First-principles data

formula; symmetry; system; theory; result
CsRbLi2Br4; Imm2, No. 44; applied [100]–[010] shear of +2.4%; PET-OMAD-S (machine-learned potential); "total energy per atom referenced to zero strain 0.304 meV per atom; tangential stress 0.132 GPa"
HgZn5S5Se; P3m1, No. 156; -2.4% uniaxial deformation along [0001], cell otherwise fixed; DFT (LDA); "total energy per atom referenced to zero strain 5.916 meV per atom; longitudinal stress in uniaxial tension (+) or compression (−) -3.777 GPa"
ordered Mo0.25W0.75Te2; Imm2, No. 44; +2% (010) biaxial strain; rev-vdW-DF2; "total energy per atom referenced to zero strain 9.172 meV per atom; mean in-plane stress σ∥ (positive = tensile) 2.850 GPa"
ordered GaSb0.25As0.75; Cm, No. 8; +1.5% strain applied along the [001] axis; DFT (r2SCAN); "total energy per atom referenced to zero strain 1.899 meV per atom; longitudinal stress in uniaxial tension (+) or compression (−) 1.670 GPa"
TaAg8; I4/mmm, No. 139; +0.8% (001) biaxial strain; PET-OMat-S (machine-learned potential); "total energy per atom referenced to zero strain 0.236 meV per atom; mean in-plane stress σ∥ (positive = tensile) 0.255 GPa"
Bi2TeO6; Cmce; -1% uniaxial strain along [010]; DFT-PBEsol; "total energy per atom referenced to zero strain 0.540 meV per atom; longitudinal stress in uniaxial tension (+) or compression (−) -1.089 GPa"
FePt3; I4/mmm, No. 139; +0.75% (001) biaxial strain; EAM (force field); "total energy per atom referenced to zero strain 1.111 meV per atom; mean in-plane stress σ∥ (positive = tensile) 1.687 GPa"
CoNi4; R-3m; +2.4% uniaxial strain along [0001], other dimensions held; EAM (force field); "total energy per atom referenced to zero strain 7.007 meV per atom; longitudinal stress in uniaxial tension (+) or compression (−) 8.326 GPa"
Y4HfZr3O14; R-3m, No. 166; -1.5% (0001) biaxial strain; PET-OMat-S (machine-learned potential); "total energy per atom referenced to zero strain 5.685 meV per atom; mean in-plane stress σ∥ (positive = tensile) -4.716 GPa"
HfTiSSe3; Pm; +3% shear strain between [010] and [100]; r²SCAN+D3(BJ); "total energy per atom referenced to zero strain 0.808 meV per atom; tangential stress 0.372 GPa"
MgAg2SiTe4; I-42m; -0.5% uniaxial strain along [110]; PET-OMAD-S (machine-learned potential); "total energy per atom referenced to zero strain 0.132 meV per atom; longitudinal stress in uniaxial tension (+) or compression (−) -0.217 GPa"
SiGe7; P-4m2; -3% uniaxial strain along [001]; Tersoff (force field); "total energy per atom referenced to zero strain 7.175 meV per atom; longitudinal stress in uniaxial tension (+) or compression (−) -3.370 GPa"
hexagonal La2O2S; -; -2% strain applied along the [1-100] axis; DFT (LDA); "total energy per atom referenced to zero strain 3.197 meV per atom; longitudinal stress in uniaxial tension (+) or compression (−) -2.665 GPa"
D019 Ti3In; P6_3/mmc, No. 194; +1% uniaxial deformation along [1-100], cell otherwise fixed; SevenNet-l3i5 (machine-learned potential); "total energy per atom referenced to zero strain 0.718 meV per atom; longitudinal stress in uniaxial tension (+) or compression (−) 1.264 GPa"
scheelite-type BaWO4; -; applied [001]–[110] shear of +6.75%; DFT-PBEsol; "total energy per atom referenced to zero strain 6.227 meV per atom; tangential stress 1.768 GPa"
Sr2Zn2As3; C2/m; -1.2% biaxial strain in the (001) plane; PET-OMAD-S (machine-learned potential); "total energy per atom referenced to zero strain 2.105 meV per atom; mean in-plane stress σ∥ (positive = tensile) -1.231 GPa"